When the (010) surface of KCO₂H [Cmcm, #63] (10.2 Å thick layer) is calculated with HSE06, the calculated electronic band gap is 5.86 eV.
We ran PBEsol on the neutral Va_Ta defect in Cr₂WTa [Fm3̄m, #225] (32 atoms per supercell) and found that its density of electronic states g(E) within roughly 0.4 eV on either side of the Fermi level is 0.826 states/eV per atom.
We ran r2SCAN on the Pb_Sn defect in SnGa₂CdAs₄ [I4̄2m, #121] (site fraction 1/5) and found that its cell parameter a is 5.881 angstrom, its lattice parameter c is 11.82 angstrom, its mean dopant-site bond length (CN = 4) is 2.691 angstrom and its relative variation of the volume per atom is 0.543 %.
We ran optPBE-vdW on Zn₃Mg₂S₄Se [I4̄m2, #119] and found that its electron effective mass m* is 0.20 m_e.
When the Pd_Ir defect in IrUSi₃ [I4mm, #107] (site fraction 1/5) is calculated with r2SCAN, the density of electronic states g(E) within roughly 0.4 eV on either side of the Fermi level is 0.554 states/eV per atom, the spin polarization near the Fermi level is 47.58 %, the net μ_spin per cell is 13.45 μ_B and the largest atomic spin magnetic moment is 2.410 μ_B.
We ran HSE06 on the neutral Va_Pt defect (6-fold site) in Pt₅Sr [P6/mmm, #191] (36 atoms per supercell) and found that its density of electronic states g(E) within roughly 0.4 eV on either side of the Fermi level is 0.527 states/eV per atom.
When Ga₃AlNa₄P₄H₄ [Cm, #8] is calculated with PBEsol (remark: doubtful), the electron effective mass m* is 0.32 m_e.
We ran HISS+SOC on the Zn_Cd defect in CdKCl₃ [Imma, #74] (site fraction 1/6) and found that its calculated largest gap near EF is 4.726 eV and its calculated energy of the lowest unoccupied state relative to the highest occupied state is 4.726 eV.
When the (112̄0) surface of NiRuWSi₃ [R3m, #160] (7.8 Å thick layer) is calculated with LDA, the density of electronic states g(E) within roughly 0.2 eV on either side of the Fermi level is 0.508 states/eV per atom.
We ran PBEsol on the neutral Va_Cd defect (next to 6 O) in Cd₅B₃O₉F [Cm, #8] (36-atom cell, chemical potentials of the pure elements) and found that its formation energy is 4.44 eV.
We ran r2SCAN+rVV10 on CrV₅ [Cmmm, #65] and found that its density of electronic states g(E) within roughly 0.2 eV on either side of the Fermi level is 1.339 states/eV per atom.
When the (110) surface of Ni₄Sc₅Mg [P4/mmm, #123] (8.9 Å thick layer) is calculated with HISS (remark: doubtful: it includes the strain energy of another functional's geometry), the surface formation energy is 1.28 J m⁻².
When the (110) surface of AgLa₃O₆ [P2/m, #10] (6.4 Å thick layer) is calculated with r2SCAN, the E_vac − E_CBM is 3.98 eV.
When PtIr₈ [I4/mmm, #139] is calculated with WC, the calculated electronic band gap is 0.00 eV.
When Ca₂RbKAs₂ [P4mm, #99] is calculated with HSE06, the cell parameter a is 5.138 angstrom, the lattice parameter c is 7.837 angstrom, the ρ is 2.846 g/cm3, the average distance from each atom to its closest neighbor is 3.114 angstrom and the average distance between K and its 14 nearest neighbours is 3.975 angstrom.
When the (010) surface of HfFe₂Si₂ [Pbcm, #57] (13.9 Å thick layer) is calculated with optB86b-vdW (remark: doubtful: it includes the strain energy of another functional's geometry), the surface formation energy is 2.61 J m⁻².